First-principles data

Within r2SCAN disordered spins, La2MnSb4 (lanthanum manganese antimonide) in P-4m2 (transition: Curie) is found to have a Curie temperature T_C in the mean-field approximation from the spin-disordered state of 109 K.